Na7BiO6 [C2/m]
functional: r²SCAN
conduction-band density-of-states effective mass: 0.41 m0
effective density of states at the conduction band edge at 300 K: 6.6e+18 cm⁻³
gap to the next-higher conduction band: 3.09 eV
effective mass of a hole (m*$_{h}$): 6.1 m0
hole DOS mass m$_{dh}$: 6.8 m0
300 K effective density of valence-band states N$_{V}$: 4.4e+20 cm⁻³

Y2RhPd3Ga4 [P-4m2]
functional: r²SCAN
zz component of the Y electric-field-gradient tensor in its principal axis system: 2.24 ×10²¹ V/m²
asymmetry parameter of the electric field gradient at Y: 0.34
zz component of the Rh electric-field-gradient tensor in its principal axis system: 1.70 ×10²¹ V/m²
asymmetry parameter of the electric field gradient at Rh: 0.00

CaAu$_{2}$Zn$_{3}$ [P6/mmm]
functional: r²SCAN
interband part of Im ε(ω) at a photon energy of 3 eV: 6.4
interband part of Im ε(ω) at a photon energy of 5 eV: 6.0

Pd$_{14}$CuAu [Amm2]
functional: r²SCAN + spin-orbit coupling
orbital moment μ$_{L}$ of Cu for b-axis magnetisation: 0.002 μ_B
orbital moment μ$_{L}$ of Au for b-axis magnetisation: 0.038 μ_B
Cu orbital moment for magnetization along the c axis: 0.002 μ_B
Au orbital moment for magnetization along the c axis: 0.026 μ_B

Nb2WSe6 [C2/m]
functional: r²SCAN+rVV10
colour parameter L*: 70
a* (CIELAB colour): -3
CIELAB yellow-blue coordinate b*: 7
chroma C*: 7

Ta2Ni3Zn [P63/mmc]
functional: r²SCAN
avg. Bader charge (Ta): 0.92 e
avg. Bader charge (Ni): -0.56 e
avg. Bader charge (Zn): -0.16 e

VCoGa [P6$_{3}$/mmc]
functional: r²SCAN
width of the hyperbolic frequency range: 0.00 eV
mean ε2 over 800–2500 nm (interband only, no Drude term): 53

NH4V(NH3)O(PO4) [P21]
functional: r²SCAN+U+rVV10
average QTAIM atomic volume of V: 7.8 Å³
average QTAIM atomic volume of P: 2.8 Å³
average QTAIM atomic volume of O: 15.8 Å³
average QTAIM atomic volume of N: 14.3 Å³
average QTAIM atomic volume of H: 2.6 Å³

Ba7SiN6 [Pbcn]
functional: r²SCAN
zz component of the Si electric-field-gradient tensor in its principal axis system: -0.24 ×10²¹ V/m²
asymmetry parameter of the electric field gradient at Si: 0.82

Mn2VGe [P4/mmm]
functional: r²SCAN
enthalpy of formation: -0.2 eV/atom

Pd$_{8}$CuAg$_{2}$ [C2/m]
functional: r²SCAN
zz component of the Cu electric-field-gradient tensor in its principal axis system: 0.65 ×10²¹ V/m²
asymmetry parameter of the electric field gradient at Cu: 0.63
absolute value of eQV_zz/h at the copper nucleus: 3.48 MHz
highest NQR transition frequency for Cu: 1.86 MHz
zz component of the Ag electric-field-gradient tensor in its principal axis system: -1.01 ×10²¹ V/m²
asymmetry parameter of the electric field gradient at Ag: 0.05

LaSnTe [P4/nmm], Sn-119 Moessbauer spectrometry
functional: r²SCAN+rVV10
Sn isomer shift relative to CaSnO$_{3}$ or SnO$_{2}$: 2.22 mm/s
ΔE$_{Q}$(Sn): 2.03 mm/s
zz component of the Sn electric-field-gradient tensor in its principal axis system: -24.5 ×10²¹ V/m²
asymmetry parameter of the electric field gradient at Sn: 0.00

Ti$_{2}$Co$_{3}$Sn$_{2}$ [R3m]
functional: r²SCAN
calculated band gap with SOC: 0.00 eV

Eu2Cl5 [C2/c]
functional: r²SCAN+rVV10
resistivity–mean free path product along the worst axis: 270 ×10⁻¹⁶ Ω m²
spin polarization P of the electric current: 100 %

AgCuP$_{2}$O$_{6}$ [C2/c]
functional: r²SCAN
splitting of the top two valence bands: 0.00 eV

C$_{4}$H$_{10}$N$_{4}$Si [P2$_{1}$]
functional: r²SCAN+rVV10
splitting of the top two valence bands: 0.00 eV